Simulation summary

| compound | system | functional | remark | result |
|---|---|---|---|---|
| Ni(PF₃)₄* ⟶ Ni(PF₃)₃* + PF₃* on Al/Ni-terminated NiAl(110) with a C₂H₅ areal density of 4.9 per nm² | 1.64 nm² cell | rev-vdW-DF2 | this method missed its lab check on clean surfaces' barriers; no saddle was found on the path | energy barrier of the proposed pathway from the adsorbed reactant 1.44 eV; barrier along the proposed path, relative to the gas-phase reactant 0.96 eV; difference in the proposed energy profile's maximum, precovered minus clean surface, with the gas phase as energy zero 0.12 eV |
| reaction CoCp(CO)2* → CoCp(CO)* + CO* on Co/Si-terminated CoSi(100) precovered with 2.6 N(CH3)2 per nm² | 1.56 nm² cell | RPBE//rev-vdW-DF2 | an adsorbed state may be short-lived; no saddle, as the path falls straight to the products; the reactant is unbound in this method, so this means little | energy barrier of the proposed pathway from the adsorbed reactant 0.67 eV |
| splitting of surface-bound SiH₂Cl₂ into adsorbed SiHCl₂ and one hydrogen adatom on the silicon-terminated (10-12) face of NbSi₂ precovered with 5.2 iodine atoms per square nanometer | 1.53 nm² cell | optB88-vdW//rev-vdW-DF2 | the same calculation in rev-vdW-DF2 missed its lab check on clean surfaces' barriers; the surface itself rearranges; the layer rearranges into a higher form than its reference, and a lower one may exist; the barrier may be far too high, as the top wasn't joined to the reactant; no saddle, as the path falls straight to the products | energy barrier of the proposed pathway from the adsorbed reactant 0.51 eV |
| O₃(a) → O₂(a) + O(a) on Ru(10-15) precovered with 1.2 2,4-dimethylpentadienyl/nm² | 1.69 nm² cell, dmpd: 2,4-dimethylpentadienyl | r2SCAN+rVV10//rev-vdW-DF2 | the same calculation in rev-vdW-DF2 missed its lab check on clean surfaces' barriers; an adsorbed state may be short-lived; it may split as it lands; no saddle was found on the path | energy barrier of the proposed pathway from the adsorbed reactant 0.00 eV; energy of the highest point on the proposed reaction path with respect to the isolated adsorbed products 3.54 eV |
| reaction Ru(CO)4* → Ru(CO)3* + CO* on Ru/Si-terminated CsCl-type RuSi(110) precovered with 6.2 CH3 per nm² | 0.97 nm² cell | RPBE//rev-vdW-DF2 | the surface itself rearranges; an adsorbed state may be short-lived; the layer rearranges into a higher form than its reference, and a lower one may exist; no saddle, as the path falls straight to the products; the top lies below the separated reactants or products | energy barrier of the proposed pathway from the adsorbed reactant -0.21 eV |
| SiClI* → SiCl* + I* on the Si/Ti-terminated C54-TiSi₂(131) surface (lattice parameters a < b < c) | - | rev-vdW-DF2 | this method missed its lab check; no saddle was found on the path; further bonds break past the saddle | energy barrier of the proposed pathway from the adsorbed reactant 0.00 eV |
| reaction Al(CH3CH(CH2)CH3)3* → Al(CH3CH(CH2)CH3)2* + CH3CH(CH2)CH3* on Al/Sc-terminated Al3Sc(111) precovered with 15.3 Al per nm² | 2.03 nm² cell | optB88-vdW//rev-vdW-DF2 | the same calculation in rev-vdW-DF2 missed its lab check on clean surfaces' barriers; the surface itself rearranges; an adsorbed state may be short-lived; the layer rearranges into a higher form than its reference, and a lower one may exist; no saddle, as the path falls straight to the products; the top lies below the separated reactants or products | energy barrier of the proposed pathway from the adsorbed reactant -0.15 eV |